{"formula": "LaRh2P2", "sg": "I4/mmm", "xc": "DFT-HSE06", "calculated band gap [eV]": 0.0}